Computed values

Crystal, Symmetry, Functional, Result
tetragonal ordered InAs0.5P0.5(102) slab, I-42d, r2SCAN+rVV10, surface energy 0.77 J/m2
tetragonal ZnAl4SiAs6, I-42d, HSEsol, energy of formation -0.49 eV/atom